compound  space group  method  result
Fr$_3$BrF$_2$  Immm  r2SCAN+rVV10  electron effective mass m$_e$* along the a direction 0.33 m_0; b-axis electron effective mass 0.36 m_0; electron effective mass along the c axis 0.41 m_0
BaNiIn  C2/m  r2SCAN  small-sphere absorption in water over the 400–700 nm range 25 μm²/μm³; small-sphere absorption in water over the 700–1350 nm range 6.6 μm²/μm³
MgRh2Cu  C2/m  r2SCAN  spectral width of the hyperbolic regime 0.00 eV; interband ε$_2$ averaged over 800–2500 nm 47
AgInSn  Ima2  r2SCAN  spectral width of the hyperbolic regime 0.00 eV; interband ε$_2$ averaged over 800–2500 nm 72
BaPtBi  P-6m2  r2SCAN+rVV10  interband ε$_2$ at 3 eV 6.1; interband ε$_2$ at 5 eV 5.7
KBaUO4  I4mm  r2SCAN+U  mean Bader charge on potassium atoms 0.84 e; mean Bader charge on barium atoms 1.59 e; mean Bader charge on uranium atoms 2.76 e; mean Bader charge on oxygen atoms -1.30 e
Zr$_3$PdSb$_7$  Pnma  r2SCAN  per-atom electron population of the occupied Zr(4d) states 3.2; Zr 4d-band center vs. E$_F$ (occupied states) -2.30 eV; per-atom electron population of the occupied Pd(4d) states 9.3; Pd 4d-band center vs. E$_F$ (occupied states) -3.81 eV; per-atom electron population of the occupied Sb(5s) states 1.6; Sb 5s-band center vs. E$_F$ (occupied states) -9.53 eV
BiFeO$_4$  I4$_1$md  r2SCAN+U  bulk elastic modulus 169 GPa
CsRbNiH$_6$  P3m1  r2SCAN+rVV10 shifted to the HSE06 gap  RI at 589 nm (polarization ⊥ c) 1.89; index of refraction along c at a wavelength of 589 nm 1.84
BaCd$_3$Br$_8$  R$\bar{3}$m  HSE06  calculated E$_g$^dir 3.77 eV; calculated band gap including spin-orbit coupling 3.65 eV
Hf$_2$NiPdCu$_2$Al$_2$  P$\bar{4}$m2  r2SCAN  spectral width of the hyperbolic regime 0.00 eV; interband ε$_2$ averaged over 800–2500 nm 31
Cs3BaGe2Br9  P-3m1  r2SCAN+rVV10 shifted to the HSE06 gap  RI at 589 nm (polarization ⊥ c) 2.18; index of refraction along c at a wavelength of 589 nm 2.16